Simulation summary

Calculations on ordered GaTe0.25Se0.375S0.375 (P3m1, trigonal) with PET-OMat-S+D3(BJ) (machine-learned potential) (remark: without LO-TO splitting) yield a top optical phonon of 311 cm-1.
With GLLB-SC, we obtain for ordered MgS0.5Se0.5 (P3m1, trigonal) a mean electron mass of 0.28 m_e.
Calculations on PtVGeSi (Pm, monoclinic) ((001) plane strained biaxially by +3%, remaining dimensions unchanged) with DFT-LDA yield a density of states within about 0.2 eV of the Fermi level of 0.683 states/eV per atom.
With DFT-LDA, we obtain for ordered Ge0.25Sn0.75 (P2/m, monoclinic) (remark: doubtful) a density of states within about 0.2 eV of the Fermi level of 0.091 states/eV per atom.
Calculations on LiBaB3S6 (Cc, monoclinic) (biaxial ε∥ = +2%, (001) plane) with DFT (PBE) yield an energy relative to the unstrained cell of 2.517 meV/atom and a mean in-plane stress, positive in tension of 0.906 GPa.
With DFT-LDA, we obtain for a nanosheet of Sc2Te3 (uniaxially strained by +2% along a shortest lattice vector) a lowest optical phonon at the zone centre (negative if imaginary) of 49.35 cm⁻¹.
With DFT (PBEsol), we obtain for FeCo3Ni2 (P3m1, trigonal) an energy of formation of 0.02 eV/atom.
With SevenNet-0 (machine-learned potential), we obtain for FeCoC2 (Pmc21) (remark: doubtful: it relaxed to a cell whose proportions differ from the given one's by over 8%; without LO-TO splitting) a top optical phonon of 794 cm-1.
Calculations on Pb2Ti2P3Cl3 (P-6m2, hexagonal) (external pressure of 0.5 GPa) with DFT (PBE) yield a volume of 21.1 Å³/atom.
With HSE06@PBE, we obtain for GaN5O14 (I-4, tetragonal) (external pressure of 3 GPa) a calculated smallest direct gap of 4.211 eV.
With DFT (PBE), we obtain for Hf2ZrC3 (Immm, orthorhombic) a calculated band gap of 0.00 eV.
Calculations on CHfSiO6 (P1, triclinic) with PET-OMat-S+D3(BJ) (machine-learned potential) yield a volume of 12.0 Å³/atom.
Calculations on RuNiSi4 (R-3m) with PET-OMat-S (machine-learned potential) yield a volume of 14.3 Å³/atom.
In experiments on C (Fd-3m), the band gap is 5.47 eV (diamond II). Calculations on C (Fd-3m, cubic) with DFT (PBE) yield a calculated band gap of 4.16 eV.
Calculations on ordered W0.5Mo0.5O3 (P21/m, monoclinic) (biaxial ε∥ = +1%, (001) plane) with rev-vdW-DF2 yield a lattice constant a of 3.879 Å, a lattice constant b of 3.775 Å, a lattice constant c of 13.99 Å, a density of 6.093 g/cm³, a mean distance to the nearest neighbour of 1.790 Å and a shortest distance from O to its first shell of neighbours of 1.684 Å.
With GW (G0W0 from PBEsol), we obtain for ordered Mg0.75Zn0.25O (Pm-3m, cubic) (+2.25% shear deformation between [001] and [110]) a calculated band gap of 4.48 eV.